According to r2SCAN+rVV10, trigonal Al6 B7 N7 Se6 Si6 (#143) has a formation energy per atom of -0.93 eV atom⁻¹. At the DFT-PBEsol level, Pt4PbGe6P6 (R-3) shows an atomic volume of 17.3 Å^3/atom. At the DFT-PBEsol level, tetragonal Ge3 V5 (#140) shows a pressure derivative of the highest zone-centre vibrational frequency of 3.54 cm⁻¹ per GPa, a mode Grüneisen parameter of the highest-frequency zone-center phonon of 1.80, a dω/dP of the highest Raman-active mode of 3.28 cm⁻¹ per GPa, a minimum Grüneisen parameter of zone-center modes above 50 cm⁻¹ of 0.97, a hydrostatic bulk modulus of 192 GPa and a maximum zone-center phonon frequency without the nonanalytic correction of 377 cm^-1. According to r2SCAN+U, Lu7BiMo4O24 (C2) has a bulk elastic modulus of 128 GPa. According to DFT-HSE06, tetragonal Cu2 Hg1 S4 Si1 (#82) has an atomic volume of 19.6 Å^3/atom. At the r2SCAN+rVV10 level, the monoclinic Be2 Cl1 F7 (11-2) surface (#9) shows a surface formation energy of 0.49 J/m^2. According to DFT-r2SCAN, rhombohedral Rb6 Sn6 Tl6 Zn1 (#148) has a D_calc of 5.83 g/cm3, a formation energy with respect to competing phases of 41 meV/atom and an E_coh per atom of 2.20 eV atom⁻¹. At the r2SCAN+rVV10 level, trigonal In1 Pt2 Te3 (#164) shows a bulk elastic modulus of 56 GPa.